DFT results

Crystal	Space group	Method	Remark	Net moment [μB per atom]
orthorhombic Cu2GeSe3	-	HSE06	-	0.00
AgCu2Hf3	No. 227	r²SCAN	-	0.00
Cd2Li2S3	No. 166	r²SCAN+rVV10	-	0.00
Ga2O6Sr3	No. 139	r²SCAN	-	0.00
LiLa2LuSi2O8F2	P-1	r²SCAN	-	0.00
KSc3In2Se6	C2/m	r²SCAN+rVV10	-	0.00
ClHg2I7Mo3	No. 2	r²SCAN+rVV10	-	0.00
N6TaY5	No. 12	r²SCAN	-	0.00
FrBO2	Pnma	r²SCAN+rVV10	-	0.00
MnO3V-I	-	r²SCAN	-	0.00
NbMo3O11	P21/m	r²SCAN+rVV10	the magnetic order is undecided	0.05
In6As2Se5S	Cm	r²SCAN+rVV10	-	0.00
BaFe4Sb12	Im-3	r²SCAN	-	0.00
FeSe	No. 119	r²SCAN+rVV10	the magnetic order is undecided	0.00
IrYZn	No. 63	r²SCAN	-	0.00
Ir8Si	No. 65	r²SCAN	-	0.00
BiH3Mg2O6	No. 8	r²SCAN+rVV10	-	0.00
Al2Cu3Sr	No. 65	r²SCAN	-	0.00
CN4Th2	No. 164	HSE06	-	0.00
GdScAl2O6	Pmc21	r²SCAN	-	0.00
As6K2Si7	No. 12	r²SCAN+rVV10	-	0.00
PdPtSe2	No. 84	r²SCAN+rVV10	-	0.00
Ca5LaCu16Al7	Cm	r²SCAN	-	0.00
La3Fe4Si2B2I	I-4m2	r²SCAN	the magnetic order is undecided	0.59